* TlBiSTe (R3m): LDA lowest optical phonon at the zone centre (negative if imaginary) 49.75 cm⁻¹
* Sn4CGe3 (P3m1): r2SCAN density 5.756 g/cm³, mean distance to the nearest neighbour 2.452 Å, lattice constant a 4.110 Å, lattice constant c 13.90 Å, mean distance from the Sn site to its first shell of neighbours 2.572 Å